First-principles data

## atomic H adsorbed on clean Ru(10-10), coverage 1.09 per nm²
r2SCAN+rVV10 results
min. d(H–Ru), adsorbate H to surface Ru: 1.85 Å